DFT results

Formula & Symmetry & Case & Theory & Remark & ¹⁷O isotropic hyperfine coupling constant [MHz] & ¹⁷O dipolar hyperfine coupling T (A∥ = a$_{iso}$ + 2T) [MHz] & Oxygen-17 quadrupole coupling constant (QCC) [MHz] & Voronoi atomic spin population ρ [electrons] \\
\hline
HfO$_2$ (hafnium oxide) & Pca2$_1$ & Sr on the Hf site paired with Sr on the Hf site, charge -1, spin 1/2, about C1 symmetry, nucleus: O with 1 O at 1.46 Å, 2 Hf at 2.08 to 2.56 Å and 2 Sr at 2.38 to 2.51 Å, part of the defect, 3.41 Å from the atom with the most spin & DD-PBE0 on HSE06 geometries & the electron may be partly the host's own & 0.11 & -0.18 & -19.2 & 0.000 \\
theta-Al2O3 & C2/m & interstitial H next to interstitial H, charge -1, spin 1/2, about C1 symmetry, nucleus: O with 4 Al at 1.83 to 2.01 Å, 2.24 Å from the atom with the most spin & PBEsol on HSE06 geometries & this charge is never the stable one & -26.3 & -5.37 & -0.94 & 0.033 \\